ZrGeTe4 (Cmc21) (scheme: MBD-FI, parts: layers) was studied in HSE06 without dispersion (on r2SCAN+rVV10's structures), where its exfoliation energy (HSE06, no vdW correction) equals 1.2 meV/Å^2.
ZnMoTeO₆ (P2₁2₁2, no. 18) (scheme: MBD-FI, parts: layers) was studied in HSE06 without dispersion (on r2SCAN+rVV10's structures), where its exfoliation energy (HSE06, no vdW correction) equals 1.4 meV/Å^2.
Pb₂HgO₂I₂ (C2/m, no. 12) (scheme: MBD-FI, parts: layers) was studied in HSE06 without dispersion (on r2SCAN+rVV10's structures), where its exfoliation energy (HSE06, no vdW correction) equals 3.3 meV/Å^2.
Within HSE06 without dispersion (on r2SCAN+D4's structures), Sb(TeO₃)Cl (Pnma, no. 62) (scheme: MBD-FI, parts: layers) is found to have an exfoliation energy (HSE06, no vdW correction) of 11.5 meV/Å^2.
rhombohedral Bi₂Te₃ (scheme: MBD-FI, parts: layers) was studied in the tool for HSE06 with many-body dispersion, where its exfoliation energy (HSE06, no vdW correction) equals -0.2 meV/Å^2.
β-TeO2 (Pbca) (scheme: MBD-FI, parts: layers) was studied in HSE06 without dispersion (on r2SCAN+D4's structures), where its exfoliation energy (HSE06, no vdW correction) equals 5.4 meV/Å^2.
Within the tool for HSE06 with many-body dispersion, In₃Te₄ (R-3m, no. 166) (scheme: MBD-FI, parts: layers) is found to have an exfoliation energy (HSE06, no vdW correction) of -1.9 meV/Å^2.
SrBi₂O₄ (C2/m, no. 12) (scheme: MBD-FI, parts: layers) was studied in HSE06 without dispersion (on r2SCAN+rVV10's structures), where its exfoliation energy (HSE06, no vdW correction) equals 0.9 meV/Å^2.
Within the tool for HSE06 with many-body dispersion, Sn₂O₃ (R-3, no. 148) (scheme: MBD-FI, parts: layers) is found to have an exfoliation energy (HSE06, no vdW correction) of -1.8 meV/Å^2.
PbBi2Se4 (R-3m) (scheme: MBD-FI, parts: layers) was studied in HSE06 without dispersion (on r2SCAN+rVV10's structures), where its exfoliation energy (HSE06, no vdW correction) equals -1.0 meV/Å^2.
CrO(PO₄) (P4/n, no. 85) (scheme: MBD-FI, parts: layers) was studied in HSE06 without dispersion (on r2SCAN+rVV10's structures), where its exfoliation energy (HSE06, no vdW correction) equals -10.2 meV/Å^2.
Cu₂TcCl₆ (R-3, no. 148) (scheme: MBD-FI, parts: layers) was studied in HSE06 without dispersion (on r2SCAN+rVV10's structures), where its exfoliation energy (HSE06, no vdW correction) equals -2.5 meV/Å^2.
Within HSE06 without dispersion (on r2SCAN+D4's structures), TaTe₃ (Cmcm, no. 63) (scheme: MBD-FI, parts: layers) is found to have an exfoliation energy (HSE06, no vdW correction) of 3.7 meV/Å^2.
SbPO₄ (P2₁/m, no. 11) (scheme: MBD-FI, parts: layers) was studied in HSE06 without dispersion (on r2SCAN+rVV10's structures), where its exfoliation energy (HSE06, no vdW correction) equals 7.1 meV/Å^2.
Within the tool for HSE06 with many-body dispersion, 1T-TiTe2 (P-3m1) (scheme: MBD-FI, parts: layers) is found to have an exfoliation energy (HSE06, no vdW correction) of 0.0 meV/Å^2.
TiS₃ (P2₁/m, no. 11) (scheme: MBD-FI, parts: layers) was studied in HSE06 without dispersion (on r2SCAN+rVV10's structures), where its exfoliation energy (HSE06, no vdW correction) equals -2.2 meV/Å^2.